Formula; Symmetry; System; Theory; Result
trigonal GaSe2Zn; P3m1; -; r²SCAN+D4; "electron DOS mass 0.16 m₀; minimum energy separation to the next conduction band for states near the CBM 1.04 eV; effective electron mass mn* in the direction of lowest mass 0.15 m₀; m*e along the heaviest axis 0.24 m₀; vertical energy gap from the conduction band edge to the next band up 1.14 eV; m*_DOS,h 1.32 m₀"
hexagonal Pd3Pt3Ti2; P6_3/mmc; -; r2SCAN; "crystallographic density Dx 13.94 g/cm3; signed distance to the hull of all other phases (positive above) -28 meV/atom; cohesive energy per atom 5.66 eV atom⁻¹; total density of states (TDOS) at EF 0.23 per eV per atom"
tetragonal BeCd4S5; I-4; -; a calculation of effective masses (r²SCAN on HSE06's structure, without spin-orbit coupling); "direction-averaged hole mass 1.01 m₀; electron DOS mass 0.20 m₀; effective electron mass mn* in the direction of lowest mass 0.20 m₀; m*e along the heaviest axis 0.21 m₀; vertical energy gap from the conduction band edge to the next band up 2.96 eV; m*_DOS,h 2.47 m₀"
tetragonal AsBaCdF; P4/nmm; temperature: 300; Boltzmann equation in r²SCAN+rVV10; mean κ_lat at T = 300 K obtained by solving the phonon Boltzmann equation with r2SCAN force constants 3.59 W m-1 K-1